Task: estimate the DFT-r2SCAN result for La8Co3Au2 (C2/m).
Answer: N(E_F) with SOC 0.96 per eV per atom

Task: estimate the DFT-r2SCAN result for Ba2Cu2AsP (P-6m2).
Answer: rigidity modulus 37.7 GPa, Young's modulus 93.5 GPa, Poisson's ratio ν 0.24, mass density 5.80 g/cm^3, incompressibility K 60.2 GPa and universal anisotropy index (5G_V/G_R + K_V/K_R − 6) 0.07

Q: What does r2SCAN+rVV10 give for TlPdNpTe3 (P21/m)?
A: The Te 5p PDOS at E_F (states/eV/Te atom) is 0.37.

Task: estimate the r2SCAN+rVV10 result for Tl3YBi2S6 (C2/m).
Answer: first-order pressure coefficient of the electronic gap -43.1 meV/GPa, computed dE_g/d ln V 2.17 eV and incompressibility K 50.3 GPa

Task: estimate the DFT-r2SCAN result for SrMgIn6 (P4/mmm).
Answer: average Bader volume per Sr atom 22.2 Å^3, average Bader volume per Mg atom 8.0 Å^3 and average Bader volume per In atom 32.7 Å^3

Task: estimate the DFT-r2SCAN result for Mg2NbNi9 (P4/mmm).
Answer: net spin moment 0.19 Bohr magnetons per atom

Q: What does DFT-r2SCAN give for LaMnPdSi2 (I-4m2)?
A: The magnitude of the Mn quadrupole coupling constant is 0.326 MHz, the highest zero-field quadrupole resonance frequency of the Mn nuclei is 0.098 MHz, the main component V_zz of the EFG tensor at Pd is 1.17 ×10²¹ V/m², the EFG asymmetry parameter η at the Pd site is 0.00, the magnitude of the Pd quadrupole coupling constant is 18.6 MHz and the highest zero-field quadrupole resonance frequency of the Pd nuclei is 5.58 MHz.

Q: What does r2SCAN+rVV10 shifted to the HSE06 gap give for C14H11ClN2OS (P-1)?
A: The refractive index n (λ → ∞) is 1.89, the high-frequency dielectric constant is 3.58, the index of refraction n for 589 nm light is 1.98, the static electronic birefringence is 0.504, the 589 nm birefringence is 0.605 and the ν_d is 12.

Task: estimate the r2SCAN+rVV10 result for C14H9NOS (P21).
Answer: average Bader volume per C atom 10.5 Å^3, average Bader volume per H atom 6.2 Å^3, average Bader volume per O atom 17.9 Å^3, average Bader volume per N atom 24.8 Å^3 and average Bader volume per S atom 24.4 Å^3

Q: What does r2SCAN+U give for MnNbO4 (C2/m)?
A: The number of 3d electrons per manganese atom in filled states is 4.9, the barycentre of the filled part of the Mn 3d band referenced to the valence band edge E_v is -3.84 eV, the number of 4d electrons per niobium atom in filled states is 2.5, the barycentre of the filled part of the Nb 4d band referenced to the valence band edge E_v is -4.64 eV, the number of 2p electrons per oxygen atom in filled states is 4.9 and the barycentre of the filled part of the O 2p band referenced to the valence band edge E_v is -3.56 eV.

Q: What does DFT-r2SCAN give for Zr6C2O3N (C2/m)?
A: The unscreened plasma frequency is 5.77 eV, the r.m.s. Fermi speed is 7.05 ×10⁵ m/s, the ρλ is 11.2 ×10⁻¹⁶ Ω m², the lowest plasma frequency ω_p is 3.60 eV, the Drude plasma energy (maximum over directions) is 6.61 eV and the ρλ along the most favorable axis is 8.86 ×10⁻¹⁶ Ω m².

Task: estimate the DFT-r2SCAN result for barium bromophosphate (P63/m).
Answer: electron effective mass m* 0.68 m_e